DFT results

At the PET-OMat-S (machine-learned potential) level, tetragonal MgY2Se3 (I4/mmm) shows a volume of 23.2 Å³/atom.
According to HSEsol, monoclinic Ta2Ru3Rh3 (Pm) has a volume of 14.0 Å³/atom.